crystal	symmetry	case	functional	remark	engineering strain corresponding to the ideal tensile strength [%]
Nb (columbium)	Im-3m	tensile loading in the [111] direction, uniaxial stress state	RPBE	not checked against measurements; in r2SCAN an instability sets in before the peak	35
RuSi (ruthenium monosilicide)	Pm-3m	tensile loading in the [221] direction, uniaxial stress state	RPBE	not checked against measurements; in r2SCAN an instability sets in before the peak	25